DFT results

Compound  Space group  System  Method  Remark  Result
IrPTe  P2_13  -  DFT (PBEsol)  -  heat of formation -0.55 eV atom⁻¹
intermetallic CrIrAu2  P4/mmm  -  DFT (PBEsol)  -  electronic DOS in a window of about ±0.4 eV centered on the Fermi energy 0.899 states/eV per atom; spin polarisation near the Fermi level 74.96 %; maximum phonon frequency at Γ (simulation cell) 221.5 cm⁻¹; maximum local spin moment 3.112 Bohr magnetons; enthalpy of mixing ΔH_mix from the Pm-3m end members CrIr3 and CrAu3 231.0 meV/atom
intermetallic Ti2Bi  I4/mmm  -  PET-MAD-S 1.6 (machine-learned potential)  without LO-TO splitting  highest phonon wavenumber at q = 0 (without LO–TO splitting) 251 cm⁻¹
CoPdAs (cobalt palladium arsenide)  F-43m  -  DFT (r2SCAN)  doubtful: a missing or small moment may come from starting with too little spin, or none  electronic DOS in a window of about ±0.2 eV centered on the Fermi energy 0.789 states/eV per atom; ⟨v_F⟩ 3.099 10⁵ m/s
HfPtZn  P-62m  -  hybrid DFT (HSE06)  -  electronic DOS in a window of about ±0.4 eV centered on the Fermi energy 0.479 states/eV per atom; maximum phonon frequency at Γ (simulation cell) 206.2 cm⁻¹
ZrSiGe2O8  Immm  5 GPa  hybrid DFT (HSE06)  -  theoretical energy band gap 4.55 eV
Ag2ICl  P4/mmm  -  PET-OMat-S (machine-learned potential)  -  cell volume per atom 25.8 Å^3/atom
intermetallic Ba3Sr  Fm-3m  -  rMS-RPBEl  -  heat of formation 0.01 eV atom⁻¹
zinc telluride (ZnTe)  P6_422  under +2.25% shear between [0001] and [1-100]  DFT (PBEsol)  -  lowest q = 0 optical phonon frequency ν_opt (minus sign if imaginary) 43.24 cm⁻¹
Pb2TeCl2  R-3m  -  rVV10  without LO-TO splitting  highest phonon wavenumber at q = 0 (without LO–TO splitting) 171 cm⁻¹
HgIn4Sb4S  R3m  [1-100] axis strained uniaxially by -1%  DFT (r2SCAN)  without LO-TO splitting  highest phonon wavenumber at q = 0 (without LO–TO splitting) 299 cm⁻¹
Be4ZnS5 (beryllium zinc sulfide)  R3m  -  DFT (r2SCAN)  -  lowest q = 0 optical phonon frequency ν_opt (minus sign if imaginary) 74.30 cm⁻¹; ε_∞ (isotropic average) 5.044; n_∞ (orientational average) 2.246; extraordinary minus ordinary refractive index 0.017
Cs2KSc3Te6 (cesium potassium scandium telluride)  C2/m  -  HISS  -  theoretical minimum vertical band gap 2.571 eV
intermetallic Sr4Zn  Pm-3m  -  DFT (LDA)  -  theoretical energy band gap 0.00 eV
Mg2CdHgS2Se2  Pmm2  +1.5% biaxial strain in the (010) plane  DFT (r2SCAN)  -  cell volume per atom 26.3 Å^3/atom
MgCd5Se6  R3  -  DFT (r2SCAN)  -  theoretical energy band gap 1.43 eV
TaNb2C2 (tantalum niobium carbide)  Immm  -  PET-MAD-S 1.6 (machine-learned potential)  -  bulk elastic modulus 205 GPa
LuGa4N5 (lutetium gallium nitride)  I4/m  -  DFT (r2SCAN)  -  directional harmonic mean hole mass ⟨1/m_h*⟩⁻¹ 0.445 m_0
KMgCuS2  P2/c  -  MS-B86bl  -  electron band mass 0.93 m_0
BaVZnF6 (barium vanadium zinc fluoride)  P312  -  MACE-MPA-0+D3(BJ) (machine-learned potential)  -  C44 28.79 GPa; Poisson's ratio (Voigt–Reuss–Hill average) 0.361; isotropic aggregate V_P 4.516 km s⁻¹; transverse wave speed c_T in a polycrystalline solid 2.104 km s⁻¹; Debye temperature derived from elastic moduli 278.6 K
In2Al3P4Sb  R3m  (11-20) biaxial strain, ε = -1%  hybrid DFT (HSE06)  -  cell parameter a 4.061 angstrom; c 49.71 angstrom; density 3.870 g cm⁻³; mean NN distance 2.438 angstrom; minimum first-shell distance around Al 2.346 angstrom; first-shell Al bond distance (max.) 2.635 angstrom
magnesium sesquicarbide (Mg2C3)  C2/m  +3.6% axial strain along [001] at fixed cross-section  DFT (LDA)  without LO-TO splitting  highest phonon wavenumber at q = 0 (without LO–TO splitting) 1720 cm⁻¹
Hf3Se4Te2  P-3m1  -  rVV10  -  lowest q = 0 optical phonon frequency ν_opt (minus sign if imaginary) 17.66 cm⁻¹
PdPt4Ag4  I4/mmm  -  MACE-MPA-0 (machine-learned potential)  -  C44 64.26 GPa; maximum phonon frequency at Γ (simulation cell) 160.8 cm⁻¹; enthalpy of mixing ΔH_mix from the I4/mmm end members Pd5Ag4 and Pt5Ag4 7.621 meV/atom; Poisson's ratio (Voigt–Reuss–Hill average) 0.359; isotropic aggregate V_P 3.703 km s⁻¹; transverse wave speed c_T in a polycrystalline solid 1.735 km s⁻¹